Simulation summary

r2SCAN+rVV10 gives orthorhombic Ba2FeSbS5 in Pnma a specific heat at constant volume at 298 K of 0.340 J/(g K). r2SCAN+U gives Fe3Ge2O8 in P21/c a specific heat at constant volume at 298 K of 0.545 J/(g K).